Relaxed structures from a DFT study of the gas-phase oxidative addition CuCp + CH3OH → CuH(CH3O)Cp

They can include metastable forms and fragments. Learned potentials proposed many of the starting structures.

A free molecule (6 C, 1 Cu, 9 H and 1 O atoms, singlet), relaxed in ωB97X-D3(BJ):
17
pbc="F F F"
Cu -0.014 -0.318 -0.084
C 0.095 -1.37 -2.693
H -0.761 -2.063 -2.575
H 1.024 -1.953 -2.533
H 0.099 -1.026 -3.745
O 0.006 -0.243 -1.866
C -0.773 1.666 0.801
H -1.4 2.384 0.271
C -1.218 0.576 1.546
H -2.253 0.271 1.705
C -0.047 -0.171 1.957
H -0.049 -1.048 2.603
C 1.122 0.606 1.592
H 2.155 0.327 1.792
C 0.68 1.686 0.833
H 1.309 2.422 0.331
H 0.024 -1.746 0.064

The reactants' complex (6 C, 1 Cu, 9 H and 1 O atoms, singlet), relaxed in ωB97X-D3(BJ):
17
pbc="F F F"
Cu -0.038 -0.095 1.018
C 1.679 -1.237 0.281
H 1.911 -2.223 0.684
C 2.019 0.022 0.89
H 2.587 0.157 1.812
C 1.626 1.058 -0.022
H 1.784 2.128 0.125
C 1.073 0.442 -1.175
H 0.685 0.965 -2.052
C 1.104 -0.963 -0.993
H 0.752 -1.712 -1.705
C -2.588 0.457 -0.121
H -2.126 1.419 -0.372
H -2.345 -0.271 -0.91
H -3.678 0.579 -0.022
O -2.02 0.052 1.141
H -2.426 -0.777 1.421
